DFT results

formula & space group & system & theory & remark & result \\
\hline
BeCd$_4$Se$_5$ & I$\bar{4}$ & P atom occupying a Se lattice site (PSe) (next to 4 Cd), on 1 of 15 sublattice sites & AM05 & doubtful & net spin magnetization integrated over the cell 0.005 μ_B; max. atomic spin moment m$_s$ 0.001 μ_B \\
Sn$_2$PO$_4$Cl & Ama2 & As atom occupying an O lattice site (AsO) (site 3 of 3), on 1 of 24 sublattice sites & r²SCAN+rVV10 & - & net spin magnetization integrated over the cell 1 μ_B; max. atomic spin moment m$_s$ 0.307 μ_B \\
MnWO4 & Cmcm & neutral W vacancy, 36-atom cell & WC & not the ground state & net spin magnetization integrated over the cell 26 μ_B; max. atomic spin moment m$_s$ 4.336 μ_B \\
Y2GeO5 & C2/c & Zn substituting for Ge, 1 in 4 & TM & - & net spin magnetization integrated over the cell 2 μ_B; max. atomic spin moment m$_s$ 0.509 μ_B \\
Mg$_2$MoInO$_6$ & R3 & Ca atom occupying a Mg lattice site (CaMg) (site 1 of 2), on 1 of 8 sublattice sites & r2SCAN meta-GGA & - & net spin magnetization integrated over the cell 4 μ_B; max. atomic spin moment m$_s$ 0.650 μ_B \\
Y$_2$InAlN$_4$ & Pm & neutral Al vacancy (VAl), periodic cell with 32 atoms & DFT (PBEsol) & - & net spin magnetization integrated over the cell 3 μ_B; max. atomic spin moment m$_s$ 0.504 μ_B \\
Bi2Ge3O9 & P63/m & Zn substituting for Bi, 1 in 4 & r²SCAN+rVV10 & doubtful: the moment doesn't fit the electron count, so bands are partly filled on this k-mesh & net spin magnetization integrated over the cell 0.778 μ_B; max. atomic spin moment m$_s$ 0.111 μ_B \\
H4MnAs3NS6 & R3 & P substituting for N, 1 in 4 & DFT (PBEsol) & - & net spin magnetization integrated over the cell 20 μ_B; max. atomic spin moment m$_s$ 4.180 μ_B \\
scandium oxybromide (ScOBr) & - & neutral Sc-on-Br antisite defect (ScBr) in a sheet, periodic cell with 24 atoms & PBEsol+SOC & - & net spin magnetization integrated over the cell 2 μ_B; max. atomic spin moment m$_s$ 0.689 μ_B; magnitude of the largest atomic orbital magnetic moment 0.008 μ_B \\
RbCrS$_2$O$_8$ & P$\bar{3}$ & N atom occupying an O lattice site (NO) (4-fold site), on 1 of 24 sublattice sites & DFT (PBEsol) & - & net spin magnetization integrated over the cell 8 μ_B; max. atomic spin moment m$_s$ 2.292 μ_B \\
germanium disulfide (GeS$_2$) & I$\bar{4}$2d & Mn atom occupying a Ge lattice site (MnGe), on 1 of 10 sublattice sites & r2SCAN meta-GGA & - & net spin magnetization integrated over the cell 3 μ_B; max. atomic spin moment m$_s$ 3.183 μ_B \\
ordered Sc$_{0.25}$Al$_{0.75}$N & P3m1 & Si atom occupying an Al lattice site (SiAl) (site 4 of 6), on 1 of 18 sublattice sites & HLE16 & - & net spin magnetization integrated over the cell 1.003 μ_B; max. atomic spin moment m$_s$ 0.171 μ_B \\